crystal, space group, case, theory, remark, result
MnP-type nickel monosilicide, -, Cr_{Ni}, RPBE, not checked against measurements, lowest principal value of the elastic dipole (positive if it expands the crystal) -0.5 eV; middle principal value of the elastic dipole (positive if it expands the crystal) 2.1 eV; highest principal value of the elastic dipole (positive if it expands the crystal) 5.5 eV
magnesium oxide, "Fm-3m, cubic", "H_{i}-Vac_{Mg} pair, most favourable atomic arrangement for each defect charge", DD-r2SCAN, the supercell may bias an open shell's anisotropy; not checked against measurements, lowest principal value of the elastic dipole (positive if it expands the crystal) (charge 0) -1.3 eV; middle principal value of the elastic dipole (positive if it expands the crystal) (charge 0) 4.3 eV; highest principal value of the elastic dipole (positive if it expands the crystal) (charge 0) 4.3 eV
3C-gallium phosphide, -, "H_{i}-H_{i} pair, most favourable atomic arrangement for each defect charge", DD-r2SCAN, not checked against measurements, lowest principal value of the elastic dipole (positive if it expands the crystal) (charge 0) 2.9 eV; middle principal value of the elastic dipole (positive if it expands the crystal) (charge 0) 3.6 eV; highest principal value of the elastic dipole (positive if it expands the crystal) (charge 0) 3.6 eV
4H-silicon carbide, "P6_3mc, hexagonal", "O_{i}-C_{i} pair, most favourable atomic arrangement for each defect charge", HSE06, not checked against measurements, "lowest principal value of the elastic dipole (positive if it expands the crystal) (charge +2, Fermi level at the valence band top) 13.2 eV; middle principal value of the elastic dipole (positive if it expands the crystal) (charge +2, Fermi level at the valence band top) 15.6 eV; highest principal value of the elastic dipole (positive if it expands the crystal) (charge +2, Fermi level at the valence band top) 48.5 eV"
monoclinic zirconium dioxide, -, "Pt_{Zr}, most favourable atomic arrangement for each defect charge", HSE06, not checked against measurements, lowest principal value of the elastic dipole (positive if it expands the crystal) (charge 0) -10.5 eV; middle principal value of the elastic dipole (positive if it expands the crystal) (charge 0) -1.1 eV; highest principal value of the elastic dipole (positive if it expands the crystal) (charge 0) 4.6 eV
monoclinic hafnia, -, "Li_{i}-C_{O} pair, most favourable atomic arrangement for each defect charge", DD-r2SCAN, not checked against measurements, "lowest principal value of the elastic dipole (positive if it expands the crystal) (charge +1, Fermi level at the valence band top) 0.5 eV; middle principal value of the elastic dipole (positive if it expands the crystal) (charge +1, Fermi level at the valence band top) 13.7 eV; highest principal value of the elastic dipole (positive if it expands the crystal) (charge +1, Fermi level at the valence band top) 21.9 eV"
Si2N2O, Cmc21, "vacancy of N next to a vacancy of Si, in its lowest form at each charge", DD-r2SCAN, the supercell may bias an open shell's anisotropy; not checked against measurements, lowest principal value of the elastic dipole (positive if it expands the crystal) (charge 0) -45.6 eV; middle principal value of the elastic dipole (positive if it expands the crystal) (charge 0) -0.5 eV; highest principal value of the elastic dipole (positive if it expands the crystal) (charge 0) 0.8 eV
β-gallium(III) oxide, -, "Pb_{Ga}, most favourable atomic arrangement for each defect charge", r²SCAN, not checked against measurements, "lowest principal value of the elastic dipole (positive if it expands the crystal) (charge -1, Fermi level at the valence band top) 20.0 eV; middle principal value of the elastic dipole (positive if it expands the crystal) (charge -1, Fermi level at the valence band top) 21.6 eV; highest principal value of the elastic dipole (positive if it expands the crystal) (charge -1, Fermi level at the valence band top) 26.4 eV"
β-Si3N4, P63/m, "Nb on Si's site, in its lowest form at each charge", HSE06, not checked against measurements, "lowest principal value of the elastic dipole (positive if it expands the crystal) (charge +1, Fermi level at the valence band top) 10.1 eV; middle principal value of the elastic dipole (positive if it expands the crystal) (charge +1, Fermi level at the valence band top) 15.5 eV; highest principal value of the elastic dipole (positive if it expands the crystal) (charge +1, Fermi level at the valence band top) 17.8 eV"
C-type scandia, -, "Vac_{O}-F_{O} pair, most favourable atomic arrangement for each defect charge", DD-r2SCAN, not checked against measurements, "lowest principal value of the elastic dipole (positive if it expands the crystal) (charge -1, Fermi level at the valence band top) 4.2 eV; middle principal value of the elastic dipole (positive if it expands the crystal) (charge -1, Fermi level at the valence band top) 6.6 eV; highest principal value of the elastic dipole (positive if it expands the crystal) (charge -1, Fermi level at the valence band top) 9.5 eV"
corundum (aluminum oxide), -, "Ni_{Al}, most favourable atomic arrangement for each defect charge", HSE06, the supercell may bias an open shell's anisotropy; not checked against measurements, lowest principal value of the elastic dipole (positive if it expands the crystal) (charge 0) -0.3 eV; middle principal value of the elastic dipole (positive if it expands the crystal) (charge 0) 0.1 eV; highest principal value of the elastic dipole (positive if it expands the crystal) (charge 0) 6.4 eV
fluorite-type cobalt disilicide, "Fm-3m, cubic", "Vac_{Co}-Zn_{Co} pair, at the global minimum of its migration energy profile", r²SCAN, not checked against measurements, lowest principal value of the elastic dipole (positive if it expands the crystal) 1.9 eV; middle principal value of the elastic dipole (positive if it expands the crystal) 3.8 eV; highest principal value of the elastic dipole (positive if it expands the crystal) 4.2 eV